1. substitutional Ag at a lattice site 0.7 Å below the stepped Rh(211) surface: rev-vdW-DF2 perpendicular height of silver measured from the outermost atoms of the clean surface -0.31 angstrom, distance of Ag from the ideal lattice position 0.43 angstrom, d_min(Ag–Rh) 2.73 angstrom, AIM atomic charge q_Ag 0.03 e, maximum displacement of the host atoms 0.06 angstrom
2. Ag in place of one Si atom 2.6 Å below the Si-terminated MnP-type RhSi(011) surface, axes b < a < c: rev-vdW-DF2 perpendicular height of silver measured from the outermost atoms of the clean surface -2.30 angstrom, distance of Ag from the ideal lattice position 0.26 angstrom, d_min(Ag–Rh) 2.64 angstrom, d_min(Ag–Si) 2.74 angstrom, AIM atomic charge q_Ag -0.04 e, maximum displacement of the host atoms 0.54 angstrom
3. Ag substituting for one Al atom at a depth of 2.2 Å in Al/Ir-terminated IrAl(110): rev-vdW-DF2 perpendicular height of silver measured from the outermost atoms of the clean surface -2.24 angstrom, distance of Ag from the ideal lattice position 0.01 angstrom, d_min(Ag–Ir) 2.64 angstrom, d_min(Ag–Al) 2.98 angstrom, AIM atomic charge q_Ag 0.01 e, maximum displacement of the host atoms 0.15 angstrom
4. substitutional Ag at a top-layer Si site of the Si-terminated PtSi(011) surface, lattice parameters b < a < c: rev-vdW-DF2 (remark: run without spin, though it may be magnetic) perpendicular height of silver measured from the outermost atoms of the clean surface 0.35 angstrom, distance of Ag from the ideal lattice position 0.35 angstrom, d_min(Ag–Pt) 2.74 angstrom, d_min(Ag–Si) 2.81 angstrom, AIM atomic charge q_Ag 0.15 e, maximum displacement of the host atoms 0.18 angstrom